First-principles data

Compound	Symmetry	Theory	Remark	ΔEf [eV per atom]	measured
HoRbS2	R-3m	SevenNet-l3i5 (machine-learned potential)	not the ground state	-1.9	-
LiO2	Pbca	vdW-DF-cx	doubtful: it includes the strain energy of another functional's geometry	-1.0	-
RuCuAl2	Fm-3m	rev-vdW-DF2	doubtful: it includes the strain energy of another functional's geometry	-0.4	-
MgMnPd6	I4mm	DFT-r2SCAN	doubtful: it includes the strain energy of another functional's geometry	-0.4	-
avogadrite (potassium tetrafluoroborate)	Pnma	r²SCAN+rVV10	-	-3.3	formation enthalpy = -1887 kJ/mol (single crystal, 298 K, reaction calorimetry)
AsMnMo	F-43m	r²SCAN+rVV10	doubtful: it includes the strain energy of another functional's geometry	-0.1	-
TiPd	P4/mmm	r²SCAN+rVV10	-	-0.5	-
Al4MnPd3	P4/mmm	DFT-r2SCAN	doubtful	-0.7	-